compound & space group & case & theory & remark & result \\
\hline
intermetallic Pd$_{9}$Sn$_{2}$Bi & P4/mmm & - & r2SCAN meta-GGA & - & lattice parameter a 4.039 Å; unit-cell edge length c 12.08 Å \\
titanium cobalt boride (Ti$_{3}$Co$_{5}$B$_{2}$) & P4/mbm & - & BLYP & - & electronic DOS in a window of about ±0.4 eV centered on the Fermi energy 0.735 states/eV per atom \\
Cu2In2SiGeSe8 & C2 & - & r2SCAN meta-GGA & - & enthalpy of formation -0.50 eV/atom \\
rubidium iron sulfide (Rb$_{4}$Fe$_{2}$S$_{5}$) & P$\bar{1}$ & neutral Rb vacancy (next to 6 S), 44-atom cell & r2SCAN meta-GGA & not the ground state; doubtful: the cell isn't fully relaxed & electronic DOS in a window of about ±0.4 eV centered on the Fermi energy 0.350 states/eV per atom; electron spin polarization in an energy window around E$_{F}$ 55.83 %; total magnetic moment per cell 33 μB; largest single-site spin moment (m$_{max}$) 3.569 μB \\
PbSnSSe & Pm & sheet, 2 layers & r2SCAN+rVV10 & - & cleavage energy 0.68 J/m^2 \\
strontium osmium hydride (Sr$_{2}$OsH$_{6}$) & Fm$\bar{3}$m & Mg-on-Sr substitution, 1 in 8 & HSE06 hybrid DFT & - & computed largest energy gap near the Fermi level 3.730 eV; computed gap between the highest occupied and lowest unoccupied levels 3.730 eV \\
titanium silicide (Ti$_{2}$Si) & P$\bar{6}$2m & (10$\bar{1}$0) surface plane, 17.7 Å film & DFT-LDA & doubtful: it includes the strain energy of another functional's geometry & specific surface energy 2.65 J/m^2 \\
vanadium titanium molybdenum sulfide (V$_{2}$TiMoS$_{8}$) & Pmm2 & - & r2SCAN+D3(BJ) & - & lattice parameter a 3.202 Å; b lattice parameter 11.96 Å; unit-cell edge length c 5.580 Å \\
alpha-Ta2C & P-3m1 & Au substituting for Ta, 1 in 18 & r2SCAN meta-GGA & - & lattice parameter a 3.112 Å; unit-cell edge length c 4.951 Å; mean distance between the dopant and its 3 nearest neighbours 2.460 Å; volume change per atom 0.293 % \\
Li$_{2}$TlSbBr$_{6}$ & R$\bar{3}$ & Te-on-Br substitution, 1 in 18 & r2SCAN meta-GGA & - & total magnetic moment per cell 1 μB; largest single-site spin moment (m$_{max}$) 0.522 μB \\
yttrium scandium indium selenide (Y$_{2}$ScIn$_{3}$Se$_{6}$) & C2/m & (0 1 0) surface plane, 18.0 Å film & HISS & - & computed band gap 1.28 eV \\
calcium palladium zinc silicide (Ca$_{2}$PdZn$_{4}$Si$_{3}$) & P$\bar{4}$m2 & Al-on-Zn substitution (site 1 of 3), 1 in 12 & r2SCAN meta-GGA & - & lattice parameter a 4.079 Å; unit-cell edge length c 10.71 Å; mean distance between the dopant and its 4 nearest neighbours 2.518 Å; volume change per atom 0.508 % \\
calcium magnesium phosphide (CaMgP) & I4/mmm & (1 0 0) surface plane, 8.2 Å film & r2SCAN meta-GGA & - & conduction band minimum below the vacuum level 3.05 eV \\
strontium iron oxide (SrFe$_{2}$O$_{6}$) & P$\bar{3}$1m & - & r2SCAN meta-GGA & - & net magnetization 0.67 Bohr magnetons per atom \\
zirconium niobium nitride (ZrNbN) & P4/nmm & (1 1 0) surface plane, 9.3 Å film & GGA-PBEsol & - & specific surface energy 1.97 J/m^2 \\
Ti$_{2}$Mn$_{2}$Ir$_{2}$AlGe & P$\bar{4}$m2 & neutral Ge vacancy, 32-atom cell & r2SCAN meta-GGA & - & electronic DOS in a window of about ±0.4 eV centered on the Fermi energy 0.499 states/eV per atom; electron spin polarization in an energy window around E$_{F}$ -5.85 %; total magnetic moment per cell 10.09 μB; largest single-site spin moment (m$_{max}$) 3.279 μB \\
molybdenum & Pm$\bar{3}$n & (0 0 1) surface plane, 8.1 Å film & HSE06 hybrid DFT & doubtful & electronic DOS in a window of about ±0.2 eV centered on the Fermi energy 0.632 states/eV per atom \\
barium zinc bismuth antimonide (BaZnBiSb) & I4/mmm & (1 0 0) surface plane, 9.1 Å film & GGA-PBEsol & - & specific surface energy 0.49 J/m^2 \\
intermetallic Y$_{4}$ZnGa$_{3}$ & Pmm2 & neutral Zn on the Y site (next to 6 Ga and 1 Zn), 32-atom cell & GGA-PBEsol & - & electronic DOS in a window of about ±0.4 eV centered on the Fermi energy 0.925 states/eV per atom \\
zirconium ruthenium silicide (Zr$_{3}$Ru$_{2}$Si$_{4}$) & C2/m & - & r2SCAN meta-GGA & - & separation of the closest pair of atoms 2.333 Å \\
indium gallium aluminum antimonide (InGaAlSb$_{3}$) & Pm & Pb-on-Al substitution (site 2 of 2), 1 in 4 & r2SCAN+rVV10 & - & computed gap between the highest occupied and lowest unoccupied levels 0.000 eV \\
Ag$_{4}$SiGeTe$_{6}$ & Cm & - & DFT-LDA & doubtful: it includes the strain energy of another functional's geometry & enthalpy of mixing ΔH$_{mix}$ from the Cmc21 end members Ag$_{2}$SiTe$_{3}$ and Ag$_{2}$GeTe$_{3}$ -0.121 meV atom⁻¹ \\
YGaAl6N8 & P-42m & neutral N vacancy (next to 3 Al and 1 Ga), 32-atom cell & GGA-PBEsol & doubtful: the moment doesn't fit the electron count, so bands are partly filled on this k-mesh & total magnetic moment per cell 0.728 μB; largest single-site spin moment (m$_{max}$) 0.044 μB \\
tantalum tin platinum selenide (TaSnPt$_{2}$Se$_{8}$) & Pm & 2D sheet, 2 layers & r2SCAN+D3(BJ) & - & mean nearest-neighbour (NN) spacing 2.540 Å; thickness between the outermost atoms 9.135 Å; average spacing between adjacent layers 5.897 Å \\